Computed values

bare TiN(100) slab, reaction LaCp3 → C15H14La* + H* (by C-H scission, on the surface's metal atoms; LaCp3 = tris(cyclopentadienyl)lanthanum), in-plane cell area 1.16 nm² by RPBE//r²SCAN+rVV10 (remark: r2SCAN+rVV10 missed its lab check on barriers) => activation barrier from the adsorbed state 1.15 eV, E$_{TS}$ relative to the separated reactants 2.04 eV